{"compound": "Cd5ZnSeTe5", "space_group": "P3m1", "system": "Sb at the Te position (SbTe) (site 4 of 5), 1 in 15", "method": "PBEsol", "remark": "doubtful: the moment doesn't fit the electron count, so bands are partly filled on this k-mesh", "net μ_spin per cell [μ_B]": 0.520, "maximum local spin moment [μ_B]": 0.076}